Simulation summary

V₈Mo₄Cr (001) in C2/m, no. 12, d_slab = 9.1 Å
functional: DFT (PBEsol)
workfunction: 3.97 eV